PET-MAD-S 1.6 (machine-learned potential) predicts that Be4CdZn3S8 (space group P3m1, No. 156) has a formation energy of -1.04 eV/atom.
PET-OMAD-S (machine-learned potential) predicts that Ir4Sb4Se3S (space group R3, No. 146) has a formation energy of -0.48 eV/atom.
AM05 predicts that Pt3GeSi2 (space group C222, No. 21) (remark: doubtful) has a formation energy of -0.43 eV/atom.
LDA predicts that Hf3TiSe5Te3 (space group P3m1) (remark: doubtful: it includes the strain energy of another functional's geometry) has a formation energy of -1.08 eV/atom.
r2SCAN+SOC predicts that SrPdZnGa2 (space group I-4m2, No. 119) has a formation energy of -0.56 eV/atom.
r2SCAN+SOC gives WTi3C4 (space group Pmm2) a formation energy of -0.23 eV/atom.
r2SCAN+rVV10 predicts that TiW5Al2C4 (space group P3m1, No. 156) has a formation energy of -0.07 eV/atom.
HSE gives Sb3Al2PAs4 (space group R3m, No. 160) a formation energy of -0.06 eV/atom.
r²SCAN predicts that Mo2Ag2Cu (space group I4mm, No. 107) has a formation energy of 0.43 eV/atom.
GGA-PBEsol predicts that RbCsPb2As2 (space group C2/m, No. 12) (remark: doubtful: it relaxed to a cell whose proportions differ from the given one's by over 8%) has a formation energy of -0.29 eV/atom.
LDA gives BaSn3Pd (space group I4mm, No. 107) (remark: doubtful: it includes the strain energy of another functional's geometry) a formation energy of -0.69 eV/atom.
GGA-PBEsol gives V2AuCu (space group P4/mmm, No. 123) a formation energy of 0.09 eV/atom.
PET-OMat-S (machine-learned potential) gives Y3ScCu4 (space group P4/mmm, No. 123) a formation energy of -0.25 eV/atom.
r2SCAN+D3(BJ) predicts that Lu2Si2S7 (space group C2/m, No. 12) (remark: doubtful: it includes the strain energy of another functional's geometry) has a formation energy of -1.39 eV/atom.
SCAN+rVV10 gives Hg2GePbBi4 (space group I-4, No. 82) (remark: doubtful: it includes the strain energy of another functional's geometry) a formation energy of 0.16 eV/atom.
optB88-vdW predicts that Ti4IrCu (space group P4/mmm, No. 123) has a formation energy of -0.42 eV/atom.
SCAN predicts that CrW3Sb8 (space group P422, No. 89) (remark: not the ground state; doubtful: it includes the strain energy of another functional's geometry) has a formation energy of 0.29 eV/atom.
HSE predicts that V6WGe (space group Pm-3, No. 200) has a formation energy of -0.22 eV/atom.
r²SCAN gives NbRhCo2Ni2 (space group Imm2, No. 44) a formation energy of -0.19 eV/atom.
HSE predicts that In5GaN6 (space group P2/m) (remark: doubtful) has a formation energy of 0.26 eV/atom.
HSE predicts that MgPt6Pd (space group Fm-3m) has a formation energy of -0.39 eV/atom.
r²SCAN gives PdInSb (space group Fmmm) a formation energy of -0.29 eV/atom.
r²SCAN predicts that Na3LiCl2I2 (space group C2) has a formation energy of -1.75 eV/atom.
optB86b-vdW gives MnZnSe2 (space group P-4m2, No. 115) (remark: not the ground state) a formation energy of -0.36 eV/atom.